Within GGA-PBEsol, zinc-blende BeSe [F-43m] is found to have an arithmetic mean of the Voigt and Reuss shear moduli of 53.67 GPa, a Hill-averaged Young's modulus of 131.4 GPa, an elastic stiffness c11 of 130.9 GPa, an elastic stiffness c12 of 53.78 GPa and an elastic stiffness c44 of 66.97 GPa. TiMoCo10 [R-3] was studied in EAM (force field), where its arithmetic mean of the Voigt and Reuss shear moduli equals 39.94 GPa, its Hill-averaged Young's modulus equals 110.6 GPa, its elastic stiffness c11 equals 216.4 GPa, its elastic stiffness c12 equals 162.2 GPa, its elastic stiffness c13 equals 99.65 GPa and its elastic stiffness c33 equals 286.2 GPa. rhombohedral CoPtNi5 [R3m] was studied in MACE-MPA-0 (machine-learned potential), where its arithmetic mean of the Voigt and Reuss shear moduli equals 93.50 GPa, its Hill-averaged Young's modulus equals 244.6 GPa, its elastic stiffness c11 equals 376.3 GPa, its elastic stiffness c12 equals 156.8 GPa, its elastic stiffness c13 equals 123.9 GPa and its elastic stiffness c33 equals 353.4 GPa. Within SevenNet-0 (machine-learned potential), rhombohedral Zn3InBiSe6 [R3] is found to have an arithmetic mean of the Voigt and Reuss shear moduli of 11.53 GPa, a Hill-averaged Young's modulus of 30.52 GPa, an elastic stiffness c11 of 53.87 GPa, an elastic stiffness c12 of 32.28 GPa, an elastic stiffness c13 of 14.24 GPa and an elastic stiffness c33 of 39.28 GPa. Within PET-OMat-S (machine-learned potential), tetragonal U3Si [I4/mmm] (Fmmm symmetry prior to relaxation) is found to have an arithmetic mean of the Voigt and Reuss shear moduli of 93.85 GPa, a Hill-averaged Young's modulus of 227.1 GPa, an elastic stiffness c11 of 294.6 GPa, an elastic stiffness c12 of 30.57 GPa, an elastic stiffness c13 of 69.64 GPa and an elastic stiffness c33 of 244.2 GPa. Measurements on U3Si (I4/mcm) find a Young's modulus of 189.27 GPa (293 K). Within PET-MAD-S 1.6 (machine-learned potential), monoclinic Rb3TaCO8 [Cm] is found to have an arithmetic mean of the Voigt and Reuss shear moduli of 11.89 GPa, a Hill-averaged Young's modulus of 31.26 GPa, an isotropic Poisson ratio (VRH) of 0.314, a longitudinal acoustic velocity (polycrystalline average) of 3.215 km/s, a S-wave velocity of the polycrystalline material of 1.673 km/s and an elastic-constant Debye temperature T_D of 215.3 K. Mn4IrRhSi2 [P-4m2] was studied in PET-OMat-S (machine-learned potential), where its arithmetic mean of the Voigt and Reuss shear moduli equals 111.0 GPa, its Hill-averaged Young's modulus equals 290.9 GPa, its elastic stiffness c11 equals 412.5 GPa, its elastic stiffness c12 equals 164.5 GPa, its elastic stiffness c13 equals 192.3 GPa and its elastic stiffness c33 equals 381.6 GPa. Within PET-OMAD-S (machine-learned potential), trigonal BaVSbO6 [P312] is found to have an arithmetic mean of the Voigt and Reuss shear moduli of 36.54 GPa, a Hill-averaged Young's modulus of 96.59 GPa, an elastic stiffness c11 of 196.8 GPa, an elastic stiffness c12 of 104.4 GPa, an elastic stiffness c13 of 49.91 GPa and an elastic stiffness c33 of 94.45 GPa.